{"formula": "MgZnGeO4", "sg": "Cmc21", "xc": "rigid-ion Morse (force field)", "remark": "doubtful: the cell and its end members may not have kept one structure", "energy of mixing from Mg2GeO4 and Zn2GeO4 in the Cmc21 structure [meV/atom]": 9.156}
{"formula": "Ge2Mg3O8Zn", "sg": "Cm, #8", "xc": "rigid-ion Morse (force field)", "remark": "doubtful: the cell and its end members may not have kept one structure", "energy of mixing from Mg2GeO4 and Zn2GeO4 in the Cmc21 structure [meV/atom]": 4.846}